Simulation summary

We ran DFT-r2SCAN on LaCsSeTe (R3m) and found that its calculated band gap is 2.08 eV.